## monoclinic ZrO₂ (P2₁/c, monoclinic), Rh_Zr center, spin-polarized, total moment 1 μB at charge state -4 and 0 μB at charge state -5, not the lowest-energy structure but a metastable one at charge state -4
DD-r²SCAN results
remark: one charge is never the lowest (negative U); it has rearranged away from the named sites; a lower electronic state was found; such values missed their lab check
relaxation energy (charge -4, from the geometry of charge -5): 1.09 eV
relaxation energy (charge -5, from the geometry of charge -4): 1.82 eV

## Al₃Sc-on-Al₃Sc(111) thermal ALD (Al/Sc-terminated starting surface, ScI₃ pulse, then Al(CH₃)₂Cl pulse, then H₂ pulse), doses: 10 Pa for 2 s then 100 Pa for 10 s then 100 Pa for 10 s, with 5 s purges
a mean-field microkinetic model on rev-vdW-DF2 (worse than guessing on published processes) results
remark: this model missed its lab check; saturation is unsure, as dense layers rebuild the surface; the cycles deposit an excess of the co-reactant's metal, off the film's composition, with solid C favoured; the co-reactant alone keeps depositing its own metal
net Al growth per cycle (400 °C): 40 atoms/nm²
net Sc growth per cycle (400 °C): 1.1 atoms/nm²